Computed values

pristine Mo(110), ordered monolayer of the carboxylic acid C11H5F17O2 (R-COOH → RCOO* + ½ H2, R = 1H,1H,2H,2H-perfluorodecyl), packing density 2.86 molecules/nm², 1 per supercell; BEEF-vdW on rev-vdW-DF2 geometries (remark: this kind of calculation missed its lab check; such changes were mostly too negative; a carboxylate has bent over, and binds through its carbon too); change in work function after coating (Δφ): 0.34 eV
fluorinated α-Al2O3(0001), with 15.3 bridging F per nm², then modified (O replaced by 2 F: 2.9 per nm²), recoil ejection of AlF from the surface, COM kick to AlF along the outward normal, 5 Al-F bonds to slab, group's Al at depth 1.35 Å from topmost atom, A_cell = 1.37 nm², T = 0 K; PBEsol on r2SCAN geometries (remark: not checked against measurements); energy to remove a neutral AlF fragment to infinity without any relaxation: 13.13 eV
a-InGaZnO (In:Ga:Zn = 1:1:2), O atom (bonded to 1 Ga and 2 Zn; 2.69 Å from the defect) at an O vacancy holding one H (charge -1; as H on metal; the missing O was bonded to 1 In, 1 Ga and 2 Zn; nearest metals In at 1.6 Å, Ga at 1.6 Å, Zn at 2.5 Å, Ga at 2.9 Å and Zn at 2.9 Å); HSE06 on r2SCAN geometries (remark: such values missed their lab check; a learned potential made the glass; metals trap two of the electrons, and in HSE06 such forms are almost never as stable as charge +1); ¹⁷O QCC (C_Q): -3.47 MHz
beta-Ga₂O₃ (No. 12), F_O-Li_Ga, charge +1, spin 1, on the Ga site with 4 O at a mean 1.84 Å and the O site with 3 Ga at a mean 1.91 Å, about Cs symmetry, nucleus: Ga with 6 O at 1.93 to 2.07 Å, 2.01 Å from the atom with the most spin, mean of 2 alike; DD-PBE0 on HSE06 geometries; integrated spin magnetization in the atom's Voronoi volume: -0.006 electrons
CO adsorbed on the (10-10) face of β-Si₃N₄ carrying 4.5 × 10¹⁴ cm⁻² NH₂ and 4.5 × 10¹⁴ cm⁻² NH, not dissociated, surface concentration 0.76E14 cm-2; r2SCAN+rVV10 (remark: not checked against measurements); adsorbate binding energy Eb (more negative = stronger binding): -0.20 eV
bimolecular gas-phase abstraction step H + Sn(CH₃)₄ → Sn(CH₂)(CH₃)₃ + H₂; ωB97M-V//ωB97X-D3(BJ); Eckart tunneling correction factor for the highest transition state at 100 °C: 4.1; Eckart tunneling correction factor for the highest transition state at 200 °C: 2.3; Eckart tunneling correction factor for the highest transition state at 300 °C: 1.8; Eckart tunneling correction factor for the highest transition state at 400 °C: 1.5
rock-salt PbSe (No. 225), Na_Pb defect, μi = μi(pure element) for every species; HSE06 (remark: not checked against measurements); defect formation energy at mid-gap: -1.12 eV; stable charge state q at midgap EF: -1 e; ΔEf(q = -1) with the Fermi energy at the VBM: -0.76 eV
Co (P63/mmc), free-standing 1.19 nm diameter [10-10] nanowire, 46 atoms per repeat; PBEsol (remark: a lower magnetic state may have been missed); g(EF), electronic density of states per atom at the Fermi level: 0.840 states/(eV atom)
Hf–O bond cleavage in Hf(OH)₃-OHf(OH)₃ (a cluster model of HfO₂) by HF in aqueous solution, explicit solvation +1 H₂O, etchant 1 mol·L⁻¹, initial binding of the incoming group at the metal; LC-ωPBE-D3(BJ)/SMD//B3LYP-D4 (remark: this method missed its lab check; includes the metal's uptake of water; the metal may hold too few waters; forms with a further bridge, which can be much lower, were left out); free energy of the product complex with respect to the isolated reactants at 25 °C: -37.2 kJ mol⁻¹
CoSi (No. 198), V_Co–He complex; r2SCAN (remark: not checked against measurements); log₁₀(N_vac/N_host) for a trapped He fraction of 0.5 at T = 100 °C: -51.1; log₁₀(N_vac/N_host) for a trapped He fraction of 0.5 at T = 400 °C: -28.1; log₁₀(N_vac/N_host) for a trapped He fraction of 0.5 at T = 800 °C: -17.4
gaseous Ta(NtBu)(NEtMe)3, name: (tert-butylimido)tris(ethylmethylamido)tantalum (TBTEMT); G0W0@ωB97X-D3(BJ)//ωB97X-D3(BJ) (remark: not checked against measurements); electron binding energy of occupied level 7, numbered downward from the highest with degenerate levels taken together: 11.4 eV; electron binding energy of occupied level 8, numbered downward from the highest with degenerate levels taken together: 11.7 eV; electron binding energy of occupied level 9, numbered downward from the highest with degenerate levels taken together: 12.0 eV; electron binding energy of occupied level 10, numbered downward from the highest with degenerate levels taken together: 12.4 eV; electron binding energy of occupied level 11, numbered downward from the highest with degenerate levels taken together: 12.7 eV; electron binding energy of occupied level 12, numbered downward from the highest with degenerate levels taken together: 13.1 eV
extra Co atom in H-free amorphous silicon oxycarbide with 9% C, charge state 0, averaged over the lowest-energy site in each cell; DD-PBE0 on r2SCAN geometries (remark: not checked against measurements; the glass is a bond-switching model; this method may prefer other sites); solution energy with a gas-phase Co atom as reference: -1.43 eV
amorphous Ga-Zn oxide (Ga:Zn = 5:1), Ga atom (bonded to 4 O; 2.54 Å from the defect) at interstitial H (charge +1; as a hydroxyl; nearest metals Ga at 2.4 Å, Ga at 2.5 Å, Ga at 2.5 Å, Zn at 3.0 Å and Ga at 3.1 Å); HSE06 on r2SCAN geometries (remark: such values missed their lab check; a learned potential made the glass); gallium-71 quadrupolar coupling C_Q: 24.6 MHz
hydroxylated monoclinic ZrO2(-111), with 2.3 terminal OH, 2.3 bridging OH and 2.3 H2O per nm², reaction O-H* + Zr(NMe2)4 → O-Zr(NMe2)3* + HNMe2 (first ligand exchange), 1.33 nm² cell; r2SCAN+rVV10 (remark: other bonds change too); Zr–O distance for the bond formed in the reaction, in the product: 2.11 Å
a-ZrO₂-coated a-SiO₂, interstitial H (charge -1; 3.1 Å into the amorphous ZrO2 from the interface; nearest its centre are H at 0.0 Å, Zr at 2.0 Å and Zr at 2.1 Å) in a stack; PBEsol on HSE06 geometries (remark: atoms' shifts narrowly missed their lab check; one small model of the interface); defect-induced initial-state Zr 3d core-level shift for one atom 2.0 Å from the defect center: -0.40 eV; defect-induced initial-state Zr 3d core-level shift for one atom 2.1 Å from the defect center: -0.15 eV; mean initial-state O 1s core-level shift (CLS) in binding energy due to the defect for 2 atoms at 2.3 Å from its centre (lower in value of 2 inequivalent sets there): -0.33 eV; initial-state contribution to the defect-induced O 1s binding-energy shift ΔEB of an individual atom 2.3 Å from the defect center (algebraically higher of 2 distinct shifts at that distance): -0.25 eV; defect-induced initial-state O 1s core-level shift for one atom 2.4 Å from the defect center: -0.15 eV; defect-induced initial-state Zr 3d core-level shift for one atom 2.5 Å from the defect center: 0.00 eV
orthorhombic Sb₂S₃, Taᵢ defect; r2SCAN+rVV10 with HSE06 band edges (remark: a lower state may be missing; spin-orbit coupling matters here, and is left out; less sure for a partly filled d or f shell); (1+/3+) charge transition level above the VBM: 1.10 eV; (1+/3+) charge transition level below the CBM: 0.73 eV; (1-/1+) charge transition level above the VBM: 1.31 eV; (1-/1+) charge transition level below the CBM: 0.52 eV; (3-/1-) charge transition level above the VBM: 1.47 eV; (3-/1-) charge transition level below the CBM: 0.35 eV